Q: What does GGA-PBEsol give for trigonal CrNb3C2N2 (P3m1, trigonal) (collinear AFM, moments changing sign from one (10-10) plane to the next)?
A: The volume is 10.1 Å³ per atom.

Task: estimate the r²SCAN result for tetragonal PdFeSb (P4/nmm, tetragonal) (remark: doubtful: two programs disagree under PBEsol).
Answer: spin polarisation near the Fermi level -40.79 %

Task: estimate the HSE12s result for Ba2SOCl2 (C2).
Answer: computed smallest direct gap 3.686 eV

Q: What does r²SCAN give for monoclinic Sn2NiP3 (Cm, monoclinic)?
A: The volume is 21.7 Å³ per atom.

Q: What does r2SCAN+rVV10 give for rhombohedral InHfS2 (R-3m, rhombohedral)?
A: The volume is 24.0 Å³ per atom.

Task: estimate the r2SCAN+D3(BJ)-ATM result for monoclinic C8H4Cl2N2 (C2/c, monoclinic) (pressurized to 2 GPa).
Answer: mean electron mass 2.98 electron masses

Task: estimate the MACE-MPA-0 (machine-learned potential) result for CsIBr (Cm) (Cm order with 25% unlike pairs).
Answer: energy of formation -1.32 eV per atom

Task: estimate the GGA-PBEsol result for tetragonal UYO4 (P4/mmm, tetragonal) ((001) plane strained biaxially by +0.8%) (remark: doubtful).
Answer: density of states within about 0.2 eV of the Fermi level 0.819 states/eV per atom and spin polarisation near the Fermi level 97.49 %

Task: estimate the optB88-vdW result for monoclinic La6As2SbBi3 (C2/m, monoclinic) ((010) plane strained biaxially by -1%).
Answer: density of states within about 0.4 eV of the Fermi level 0.214 states/eV per atom

Q: What does r²SCAN give for orthorhombic CdBa3O4 (Amm2, orthorhombic) (using the Ba3PbO4 cell parameters)?
A: The median energy of the optical transitions is 7.096 eV.

Q: What does GGA-PBEsol give for orthorhombic MnB4 (Pnnm, orthorhombic) (+3% equibiaxial strain in (100), other strain components zero) (remark: doubtful)?
A: The energy relative to the unstrained cell is 28.61 meV/atom.

Task: estimate the GGA-PBEsol result for tetragonal SnSrBaS4 (I4mm, tetragonal).
Answer: volume 26.3 Å³ per atom